Computed values

* ZnIn2Te4 [I-42m]: r2SCAN+rVV10 shifted to the HSE06 gap static refractive index n(0) 2.93, high-frequency dielectric constant 8.60, real part of the complex refractive index at 589 nm 3.45, optical birefringence (λ → ∞) 0.061, optical birefringence at 589 nm 0.194, direct absorption onset at α = 1 μm⁻¹ 1.51 eV
* Sr2Al2SiO7 [P21]: hybrid DFT (HSE06) theoretical direct gap Eg^dir 6.18 eV, theoretical Eg (with SOC) 5.97 eV; vs experimental value: Sr2Al2SiO7 (tetragonal, P-421m): optical gap = 5.72 eV (powder, host absorption edge, undoped, diffuse reflectance)
* CrSO4·3H2O [Cc]: r2SCAN+U dE_g/dP -18.7 meV/GPa, theoretical volumetric deformation potential of the energy gap 0.73 eV, theoretical hydrostatic deformation potential of the lowest direct gap (dE/d ln V) 0.61 eV, d ln M/d ln V 0.02, bulk modulus 39.4 GPa
* TlHg2MnCl8 [P-1, No. 2]: r2SCAN+U+rVV10 centroid of the occupied Mn 3d PDOS (E_VBM = 0) -3.52 eV, 3p orbital population per Cl atom (occupied states) 5.5, centroid of the occupied Cl 3p PDOS (E_VBM = 0) -1.85 eV